Simulation summary

| Compound | Space group | System | Theory | Remark | Result | lab value |
|---|---|---|---|---|---|---|
| PbSrSTe | #160 | - | HSE | - | elastic Debye temperature θD 210.5 K | - |
| SnPt₂SSe₅ | #156 | - | r²SCAN+D3(BJ) | - | atomic volume 22.4 Å^3/atom | - |
| LiIn₂BiSe₂ | #119 | - | GGA-PBEsol | - | single-crystal elastic constant C33 31.55 GPa; single-crystal elastic constant C44 17.58 GPa; Poisson's ratio (Voigt–Reuss–Hill average) 0.321; longitudinal sound speed in the polycrystalline material 2.963 km s⁻¹; polycrystalline transverse sound velocity 1.523 km s⁻¹; elastic Debye temperature θD 164.5 K | - |
| Zn3Ge | Pmmn | on the lattice of Cu3Ge | r²SCAN | - | electronic density of states near the Fermi level (within about 0.4 eV) 0.264 states/eV per atom | - |
| Ta₂Cd | #139 | - | HSE | - | atomic volume 19.0 Å^3/atom | - |
| HfZr₂Ru₄Ge₂Si₂ | #71 | - | HSE | - | heat of formation -0.87 eV atom⁻¹ | - |
| Ti₈Fe₆IrPt | #139 | ε_biax = -3% in the (110) plane | PET-MAD-S 1.6 (machine-learned potential) | - | energy relative to the unstrained structure 22.07 meV per atom; mean biaxial stress (tension positive) -8.242 GPa | - |
| Cu₃InSe₆ | #65 | - | BEEF-vdW | - | electronic density of states near the Fermi level (within about 0.2 eV) 0.752 states/eV per atom | - |
| Ni7Ge | P-6m2 | +2.4% biaxial strain in the (0001) plane | HISS | doubtful: the cell isn't fully relaxed | electronic density of states near the Fermi level (within about 0.2 eV) 0.222 states/eV per atom; near-EF spin polarization -6.19 %; maximum site-projected spin moment 0.852 μ_B; energy relative to the unstrained structure -70.31 meV per atom; mean biaxial stress (tension positive) 6.389 GPa | - |
| As2S3 | P21/m | - | rev-vdW-DF2 | - | R(589 nm) 50.70 %; real refractive index (193 nm) 1.195; optical extinction coefficient at a wavelength of 193 nm 1.854 | As2S3 (amorphous): refractive index 2.4 (at 2000 nm) |
| ZrSnSe₄ | #44 | - | r²SCAN | doubtful: it includes the strain energy of another functional's geometry | heat of formation -0.95 eV atom⁻¹ | - |
| AlB₂As₃ | #186 | - | r²SCAN | - | atomic volume 16.6 Å^3/atom | - |
| Ba₂NiO₃F | #129 | - | HSE | - | atomic volume 15.3 Å^3/atom | - |
| wolframite-type ScTaO₄ | - | ε_[010] = +1.2%, uniaxial | r²SCAN | doubtful | average electron effective mass 1.54 m_0 | - |
| ordered Hf₀.₅Ti₀.₅MoO₅ | #2 | - | GGA-PBEsol | doubtful | directional harmonic mean hole mass ⟨1/mh*⟩⁻¹ 0.641 m_0 | - |
| VMn₂ | #227 | - | MACE-MPA-0 (machine-learned potential) | - | bulk modulus B 198 GPa | - |
| TaWCo6 | Pmm2 | - | HSE | - | electronic density of states near the Fermi level (within about 0.2 eV) 0.408 states/eV per atom; near-EF spin polarization -17.82 %; maximum site-projected spin moment 1.565 μ_B | - |
| TaMo2C2 | R-3m | - | SevenNet-l3i5 (machine-learned potential) | - | lowest ω_opt(Γ) (< 0 if imaginary) 115.5 1/cm | - |
| SrPd2Si2 | P4/nmm | - | HSE | - | electronic density of states near the Fermi level (within about 0.2 eV) 0.360 states/eV per atom | - |
| ordered Si₀.₅Ge₀.₅ | #187 | ε_biax = -0.75% in the (101̄0) plane | GGA-PBEsol | - | energy relative to the unstrained structure 1.448 meV per atom; mean biaxial stress (tension positive) -1.424 GPa | - |
| FeCo₃Pd | #1 | Cm-ordered | GGA-PBEsol | - | net magnetization 1.58 μB per atom | - |
| Ni₂AsI | #160 | at 0.5 GPa | vdW-DF-cx | - | electronic density of states near the Fermi level (within about 0.2 eV) 1.097 states/eV per atom; average electron speed at the Fermi level 2.592 10⁵ m/s | - |
| Sc₄ZnAuAg₆ | #107 | - | PET-OMat-S (machine-learned potential) | - | bulk modulus B 88 GPa | - |
| TiSSe | #24 | ε_[010] = +2%, uniaxial | WC | - | average electron effective mass 1.39 m_0 | - |